C40 VSi2 [P6222] (-1% biaxial strain in the (11-20) plane) was studied in MACE-MPA-0 (machine-learned potential), where its frequency of the lowest Γ-point optical mode (negative values denote imaginary frequencies) equals 184.1 cm⁻¹. Within DFT (r2SCAN), InN₄ScY₂ [No. 65] (+2.4% (001) biaxial strain, out-of-plane dimension fixed) is found to have an elastic strain energy of 19.94 meV per atom and an average in-plane stress (tensile positive) of 9.397 GPa.